Calculated properties

C at the O position (C(O)) in zinc oxide (charge 0, spin 1, about C1 symmetry, nucleus: Zn with 3 O at 1.96 to 1.98 Å and 1 C at 2.05 Å, 2.05 Å from the atom with the most spin) was studied in PBEsol on HSE06 geometries (remark: the isotropic part lacks core polarization), where its a_iso(⁶⁷Zn) equals 20.9 MHz and its ⁶⁷Zn anisotropic hyperfine constant b (A∥ = a + 2b) equals 5.28 MHz.